DFT results

Formula; Symmetry; Method; Result
cristobalite-type boron arsenate; -; the RPA on formation and cohesion (on r²SCAN's orbitals); "formation energy from exact exchange plus RPA correlation (EXX+RPA) -1.91 eV per atom; RPA atomization energy per atom 4.95 eV per atom"
AuSbO₄; C2/c; r2SCAN meta-GGA; theoretical E_g 1.4 eV